DFT results

At the PET-OMAD-S (machine-learned potential) level, Sc3PdPt2Sn3 (space group P-62m) (remark: doubtful: the cell and its end members may not have kept one structure) shows a mixing energy relative to ScPtSn and ScPdSn in the P-62m structure of -14.65 meV/atom.
According to DFT-HSE06, Sn on the C site (next to 4 Nb) in C5 Nb2 Si2 Zr1 (space group P3m1, No. 156) (1 in 20) has an electronic density of states near the Fermi level (within about 0.4 eV) of 0.192 states/eV per atom.
At the r2SCAN+rVV10 level, Ge1 Si5 (space group P21/m, No. 11) shows a formation enthalpy of 0.01 eV/atom.
According to DFT-PBEsol, Cu on the Co site in Co1 Mn2 Zn1 (space group P4mm, No. 99) (1 in 8) (remark: doubtful) has an electronic density of states near the Fermi level (within about 0.4 eV) of 0.999 states/eV per atom, a spin polarization near the Fermi level of 34.75 %, a total spin magnetic moment of the cell of 13.28 Bohr magnetons and a largest atomic spin magnetic moment of 2.194 Bohr magnetons.
According to DFT-r2SCAN, Al4 Ir2 Ni1 Rh1 (space group P4mm, No. 99) has a unit-cell parameter a of 2.972 Å and a lattice constant c of 11.74 Å.
According to DFT (LDA), Ag1 Cu1 Sn1 (space group F-43m, No. 216) has an electronic density of states near the Fermi level (within about 0.4 eV) of 0.364 states/eV per atom.
At the SevenNet-l3i5+D3(BJ) (machine-learned potential) level, the As1 O5 Ta1(100) surface (space group P4/n, No. 85) (6.6 Å film) shows a γ_surf of 1.06 J m-2.
According to DFT-r2SCAN, the Hf6 Pt1 Se2(10-10) surface (space group P-62m, No. 189) (12.8 Å film) has an average nearest-neighbour interatomic distance of 2.743 Å, a distance between the top and bottom atomic planes of the slab of 11.23 Å and a separation of the closest pair of atoms of 2.606 Å.
According to DFT-PBEsol, Nb7 Ta2 (space group C2/m, No. 12) has an electronic density of states near the Fermi level (within about 0.2 eV) of 1.448 states/eV per atom.
According to DFT-PBEsol, Co1 Ru1 Sn3 Zr3 (space group P-62c, No. 190) has a formation enthalpy of -0.51 eV/atom.
According to DFT (LDA), La2Pt4AgGa3 (space group P-4m2) has an electronic density of states near the Fermi level (within about 0.4 eV) of 0.532 states/eV per atom.
According to HSE06@PBE, As1 S2 Se1 Tl3 (space group Cm, No. 8) has a computed energy band gap of 1.50 eV.
At the DFT (LDA) level, the (110) surface of AgAl (space group P4/mmm) (10.1 Å film) shows a workfunction of 4.61 eV.
At the HISS level, CaNi3Al2 (space group P6/mmm) shows an electronic density of states near the Fermi level (within about 0.4 eV) of 0.260 states/eV per atom.
At the Hartree-Fock level, Ti on the In site in indium orthophosphate (space group I41/amd, No. 141) (1 in 8) shows a total spin magnetic moment of the cell of 1 Bohr magnetons and a largest atomic spin magnetic moment of 0.887 Bohr magnetons.
According to DFT-PBEsol, ordered MgS0.5Te0.5 (space group I-42d, No. 122) has a calculated density of 3.156 g/cm^3, an average nearest-neighbour interatomic distance of 2.543 Å, a unit-cell parameter a of 6.058 Å, a lattice constant c of 11.95 Å and a mean Mg–neighbor distance (2 nearest neighbors) of 2.466 Å.
According to HSEsol, Cd2 Se4 Sn1 (space group I-42m, No. 121) has a computed largest energy gap near the Fermi level of 1.939 eV and a computed HOMO-LUMO gap of 1.939 eV.
According to SevenNet-0 (machine-learned potential), Lu1 Nb1 O8 Sc1 Ta1 (space group P2, No. 3) has a B0 of 151 GPa.
At the PET-OMat-S (machine-learned potential) level, ordered Hg0.5Zn0.5Se0.5Te0.5 (space group Pmn21, No. 31) shows an atomic volume of 29.7 Å³ per atom.
At the rev-vdW-DF2 level, the Cd3 S4 Se2 Zn3(100) surface (space group C2, No. 5) (6.0 Å film) shows an ionization energy of 6.03 eV.
At the HSE12 level, BaIr4Ge6 (space group I-42m) shows an electronic density of states near the Fermi level (within about 0.4 eV) of 0.155 states/eV per atom.
According to HSE12s, Ca1 Mg4 Sn3 (space group P4/mmm, No. 123) has an electronic density of states near the Fermi level (within about 0.4 eV) of 0.174 states/eV per atom.
According to DFT-PBEsol, Pb on the Tl site in Na1 O1 Tl1 (space group Pmmn, No. 59) (1 in 8) (remark: doubtful: the moment doesn't fit the electron count, so bands are partly filled on this k-mesh) has a total spin magnetic moment of the cell of 0.630 Bohr magnetons and a largest atomic spin magnetic moment of 0.030 Bohr magnetons.
At the PET-OMat-S (machine-learned potential) level, Zn on the Al site in Al1 Mo1 (space group Fd-3m, No. 227) (1 in 16) shows a substitutional energy of 0.69 eV.